First-principles data

We ran PBEsol on the (11-20) surface of dhcp FeH [P63/mmc] (6.5 Å film) and found that its net magnetic moment is 1.08 μB per atom.